Simulation summary

With PBEsol on rescaled r²SCAN geometries, we obtain for (111) cleavage through a layer of substitutional Sc on Cu sites in Cu [Fm-3m] (1 Sc per 4 primitive in-plane unit cells (planar density 4.52 × 10¹⁴ cm⁻²), electrically neutral cell, fracture plane between layers initially 2.06 Å apart) (remark: the same calculation in r2SCAN missed its lab check) a change in relaxed work of separation per Sc atom (bulk-to-surface segregation energy, negative if embrittling) of -0.83 eV and a relative change in relaxed W_sep vs. the pure crystal of -18.5 %.
With GGA-PBEsol, we obtain for TiO2 (structure type: anatase) (film orientation: (101), biaxial strain: -0.5%, SG: C2/m, axes: ideal anatase cell, T: 0 K, single domain, constant strain) (remark: the same calculation in r2SCAN+rVV10 missed its lab check) an orientationally averaged static dielectric constant of 50.6, a total (electronic + ionic) out-of-plane dielectric constant of 61.8, a static dielectric tensor component ε_aa of 65.5, a static relative permittivity along the b axis of 57.1 and a static dielectric constant along c of 29.1.
With ωB97X-D3(BJ), we obtain for the gas-phase protolysis Si(CH3)3(N(CH3)2) + HCOOH → Si(CH3)3(OCHO) + HN(CH3)2 an entropy of reaction at 298 K and 1 bar of 0.7 J/(mol K) and a change in zero-point energy on reaction of 1.9 kJ mol⁻¹.
With rev-vdW-DF2, we obtain for Ta(CH3O)3(NH)_ad on N-term. ε-TaN(10-11) a closest Ta(ads)–N(surf) contact of 2.14 Å, a shortest Ta-Ta bond length at the adsorbate/surface interface of 2.86 Å, a closest O(ads)–Ta(surf) contact of 2.07 Å, a closest N(ads)–Ta(surf) contact of 2.15 Å, a r_max(Ta–O), adsorbate-internal bonds of 2.13 Å and a r_max(C–O), adsorbate-internal bonds of 1.44 Å.
With binary-encounter-Bethe (BEB) theory on Hartree-Fock orbitals with an ωB97M-V threshold, we obtain for gaseous SOBr (name: bromooxosulfur) (remark: not checked against measurements) a ⟨σ_ion v⟩ for Maxwellian electrons at kT_e = 2 eV of 1.7e-16 m³/s, a ⟨σ_ion v⟩ for Maxwellian electrons at kT_e = 3 eV of 1.5e-15 m³/s, a ⟨σ_ion v⟩ for Maxwellian electrons at kT_e = 5 eV of 1e-14 m³/s and a ⟨σ_ion v⟩ for Maxwellian electrons at kT_e = 10 eV of 5.4e-14 m³/s.
With DD-RSH-CAM, we obtain for interstitial C in In4AsP3 [P-43m] (an ordered alloy) (remark: a lower state may be missing; this method missed its lab check on levels) a zero-phonon line for hole capture in charge state 0 of 0.60 eV, a structural relaxation energy after a defect of charge 0 captures a hole of 0.31 eV, a mean phonon energy ħω for hole capture at q = 0 of 60 meV and a classical barrier height E_b for nonradiative h⁺ capture at q = 0 of 0.06 eV.
With ωB97M-V/SMD//B3LYP-D4, we obtain for Si(SiH3)(OH)2-SiH3 + OH⁻ + N(CH3)4⁺ (aqueous Si–Si cleavage, Si cluster model) (3 more waters included explicitly, 1 mol dm⁻³ etchant with its components already associated, proceeds associatively) (remark: this method missed its lab check) a gas-phase electronic component of the free-energy barrier at 25 °C of 46.8 kJ mol⁻¹, a continuum solvation contribution to the Gibbs energy of activation at 25 °C of -8.5 kJ mol⁻¹, a ΔZPE term of the free-energy barrier ΔG‡ at 25 °C of 3.5 kJ mol⁻¹, a thermal enthalpy contribution to the Gibbs free energy of activation at 25 °C of -7.3 kJ mol⁻¹ and an entropy term (-TΔS) of the free energy barrier at 25 °C of 18.2 kJ mol⁻¹.
With ωB97M-V//r²SCAN+rVV10, we obtain for the etch reaction MgO(s) + 2 CH3OH(g) → Mg(OCH3)2(g) + H2O(g) of MgO (bulk) [Fm-3m] (remark: only r2SCAN+rVV10 has a lab check's verdict) an energy of the overall reaction per atom removed of 3.22 eV.
With ωB97M(2)//PBE0-D3(BJ), we obtain for the gas-phase reaction Cd(NEtMe)2 → Cd(NHMe)(NEtMe) + C2H4 (remark: not checked against measurements) a ΔrH(298 K) of 85.7 kJ mol⁻¹.
With rev-vdW-DF2, we obtain for RuO(OH)* → RuO2* + H* on Ru(10-11) (remark: this method puts whole depositions too far uphill) a surface reaction energy ΔE, each adsorbate in its own cell of -0.35 eV.
With r2SCAN meta-GGA, we obtain for RuAl [Pm-3m] (fully relaxed (001)[100] shear deformation) an energy increase ΔE relative to the unsheared crystal at 1.4% shear strain of 1.1 meV atom⁻¹, an energy increase ΔE relative to the unsheared crystal at 3.5% shear strain of 6.8 meV atom⁻¹, an energy increase ΔE relative to the unsheared crystal at 7% shear strain of 27.0 meV atom⁻¹, an energy increase ΔE relative to the unsheared crystal at 10.5% shear strain of 59.9 meV atom⁻¹ and an energy increase ΔE relative to the unsheared crystal at 14% shear strain of 104.3 meV atom⁻¹.
Calculations on the intrinsic I_1 fault on the (0001) plane in BeO [P63mc] (spacing between periodic images d = 50 Å) with r2SCAN meta-GGA (remark: not checked against measurements) yield a calculated bandgap of the fault-free crystal of 8.557 eV.
Calculations on an O atom (bonded to 1 Ga and 3 Zn at 1.81 to 2.19 Å) in InGaZnO4 in the amorphous phase (pristine, quenched model 1) with LAK on r²SCAN geometries (remark: such values missed their lab check; a learned potential made the glass) yield a nuclear quadrupole coupling constant C_Q of ¹⁷O of -3.22 MHz.
With rev-vdW-DF2//r²SCAN+rVV10, we obtain for the reaction O-HfCl3* + H2O + H2O → O-HfCl2(OH)* + HCl + H2O (co-reactant's ligand exchange; following O-H* + HfCl4 → O-HfCl3* + HCl; the grafted Hf is bonded to one O and one OH of the surface) on α-cristobalite SiO2(101) with 4.9 Q3 silanols (single Si-OH) per nm² (cell cross-section 1.63 nm² parallel to the surface) (remark: not checked against measurements) an adsorption energy of both molecules together, before reaction, negative if bound of -1.72 eV, a reaction energy ΔE, separated reactants → separated products of 0.21 eV, an energy change from separated reactants to products still adsorbed on the surface of -0.58 eV and a desorption energy E_des of both volatile products of 0.79 eV.
Calculations on the gas-phase reaction ZnMe(nBu) → ZnHMe + C4H8 (C4H8: 1-butene) with r²SCAN-D4//PBE0-D3(BJ) (remark: not checked against measurements) yield a single-step barrier height in enthalpy at 298 K of 163.4 kJ mol⁻¹.
Calculations on the reaction OH(surface) + HF(g) → F(surface) + H2O(g) on β-Si3N4(0001) with 6.0 OH and 6.0 NH per nm², after replacing 2.0 OH per nm² by F (1.50 nm² cell) with rev-vdW-DF2//r²SCAN+rVV10 (remark: not checked against measurements; the starting surface has a lower form) yield a mean ΔE_rxn from zero up to this coverage of -0.36 eV and an average reaction energy from 0.7 per nm² to this coverage of -0.39 eV.
With rev-vdW-DF2, we obtain for Al(N(CH3)2)(CH3)2 adsorbed on Mo(110) (remark: this method missed its lab check; some starts fell apart, so it may be short-lived) a ΔE_ads (negative for stable adsorption) of -2.44 eV and a formation energy (reference phases: Al(s), CH4(g), NH3(g), H2(g)) of 0.40 eV.
Calculations on an O atom (bonded to 1 In and 2 Ga; 3.32 Å from the defect) (the lower in coupling of 2 such) at an O vacancy (charge +2; the missing O was bonded to 2 In and 1 Ga; nearest metals In at 2.1 Å, In at 2.7 Å, Ga at 3.0 Å, Ga at 3.1 Å and Ga at 3.2 Å) in amorphous In-Ga oxide (In:Ga = 1:1) with HSE06 on r²SCAN geometries (remark: such values missed their lab check; a learned potential made the glass; includes a lasting rearrangement of the glass) yield a nuclear quadrupole coupling constant C_Q of ¹⁷O of 3.27 MHz.
Calculations on tetragonal (P42/nmc) Hf0.5Zr0.5O2 co-doped with 6.25 at.% Gd and 6.25 at.% Ta (cation basis) (zero external stress, random alloy modelled by one Hf14Zr14Gd2Ta2O64 SQS) with DFT-LDA (remark: the same calculation in r2SCAN+rVV10 missed its lab check) yield a total energy relative to the ferroelectric orthorhombic phase (Pca21) of 22.1 meV per formula unit.
With RPBE ΔSCF on r²SCAN+rVV10 geometries, we obtain for an F atom (bonded to Mo; F-Mo 1.86 Å) of intact adsorbed MoF6 on adsorbate-free Co(0001) (adsorbate coverage of 1.19 per nm²) (remark: its lab check passed, but had no case like this; at best metastable, as a reacted form is lower; a charge-transfer final state, so the main line may lie higher) a F 1s BE (vs. E_F, one-point calibration to experiment) of 683.34 eV.
Calculations on an O atom (bonded to 3 In; 3.97 Å from the defect) at interstitial H (charge -1; as H on metal; nearest metals In at 1.8 Å, In at 2.0 Å, In at 2.8 Å, In at 3.0 Å and In at 3.4 Å) in amorphous multicomponent oxide with In, Ga and Zn cations in a mole ratio of 3:1:2 with LAK on r²SCAN geometries (remark: such values missed their lab check; a learned potential made the glass; usually not the lowest form at this charge; includes a lasting rearrangement of the glass) yield a nuclear quadrupole coupling constant C_Q of ¹⁷O of 5.28 MHz.
With ωB97X-D3(BJ), we obtain for IrF6 + Al(CH3)3 → Ir(CH3)F5 + Al(CH3)2F (gas-phase ligand exchange) a transition-state entropy at 298 K and 1 bar (relative to the separated reactants, quartet path, step 2 of 2) of -144.5 J/(mol K) and a zero-point contribution to the transition-state enthalpy (relative to the separated reactants, quartet path, step 2 of 2) of 0.8 kJ/mol.
With r²SCAN-D4//ωB97X-D3(BJ), we obtain for the gas-phase ion-pair formation e⁻ + Sn(nBu)Cl3 → Sn(nBu)Cl2⁺ + Cl⁻ + e⁻ (remark: not checked against measurements) a thermodynamic threshold (T = 0 K) of 7.46 eV.
Calculations on Zn0.67Mg0.33O (wurtzite), La content 8.33% of cation sites, compensating cation vacancies 4.17% of cation sites (zero external stress, random alloy modelled by one Zn26Mg16La4O48 SQS) with r²SCAN+rVV10 yield a ρ of 4.875 g/cm^3, an effective polar-mode frequency perpendicular to the c-axis of 321 cm-1 and an effective polar optical phonon frequency parallel to the c axis of 321 cm-1.
Calculations on the CClBr⁻ + I dissociation channel of electron attachment to an isolated CClBrI molecule with ωB97M-V//ωB97X-D3(BJ) (remark: not checked against measurements) yield a thermodynamic threshold (T = 0 K) of -0.14 eV.
With r²SCAN-D4/SMD//B3LYP-D4 with 12 explicit outer waters, we obtain for the aqueous equilibrium [In(H2O)6]³⁺ + C2H4N4 ⇌ [In(C2H4N4)(H2O)5]³⁺ + H2O (ligand, in any protonation state: 3-amino-1,2,4-triazole) (remark: the same calculation in ωB97M-V/SMD missed its lab check; the method's mean absolute error on like measurements is 1.9 log units) a log10 of the association constant at 25 °C of 3.3.
With DFT-LDA, we obtain for a stack of α-In2Se3-type Ga2Se3 (fourfold side down), α-In2Se3-type Ga2Se3 (fourfold side up) and α-In2Se3-type Ga2Se3 (fourfold side up) (bottom to top) in AbBcA BaCcB CbAaC stacking (site order: bottom to top, uppercase = anion) (remark: not checked against measurements; rough, as the gap is nearly or fully closed) an electrostatic potential jump from the vacuum below to the vacuum above of 896.2 mV and a vertical 2D polarization (up is positive) of 7.935 pC/m.
Calculations on H_i defect in amorphous In-Zn oxide, cation ratio In:Zn = 1:5 (site-averaged) with DD-PBE0 (remark: a learned potential made the glass; not checked against measurements) yield a position of the (+1/-1) defect level below the bottom of the conduction band (hydride centres only in the -1 state) of -0.66 eV.
With HSE06 hybrid DFT, we obtain for Au on Si's site next to N on Si's site in diamond cubic Si [Fd-3m] (charge 0, spin 1, about C3v symmetry, nucleus: Si with 4 Si at 2.34 to 2.36 Å, 3.82 Å from the atom with the most spin, mean of 3 alike) (remark: the ground state is unsure; the isotropic part lacks core polarization) an isotropic HFCC of ²⁹Si of 3.39 MHz and a ²⁹Si dipolar hyperfine coupling T (A∥ = a_iso + 2T) of 0.37 MHz.
Calculations on gaseous TiCp(OMe)⁺ (cation of: (cyclopentadienyl)(methoxo)titanium) with ωB97M-V//ωB97X-D3(BJ) yield a ground-state spin multiplicity (2S + 1) of 2.
Calculations on gaseous GaBr3(PMe3) (name: tribromo(trimethylphosphine)gallium) with ωB97X-D3(BJ) yield a zero-point vibrational energy of 3.224 eV.
Calculations on the reaction SiI3* → SiI2* + I* on Ni/Si-terminated NiSi(111) with harmonic transition-state theory on RPBE//rev-vdW-DF2 yield a log10 of the forward rate constant in s⁻¹ at 200 °C of 11.7, a log10 of the forward rate constant in s⁻¹ at 300 °C of 11.8 and a log10 of the forward rate constant in s⁻¹ at 400 °C of 11.9.